Crystal, Case, Method, Remark, Base-10 logarithm of the per-site reverse rate constant in s⁻¹ at 300 °C and unit coverages
reaction Ru(cymene)* + O* → Ru(cyclo[C(CH(CH3)2)CHCHC(CH2)CHCH])* + OH* on Ru(0001), cymene: p-cymene, harmonic transition-state theory on r²SCAN+rVV10//rev-vdW-DF2, "the same calculation in rev-vdW-DF2 missed its lab check on barriers; an adsorbate's ring lies on the surface, and has nearly left its metal; no saddle, and the path may rise further", 0.3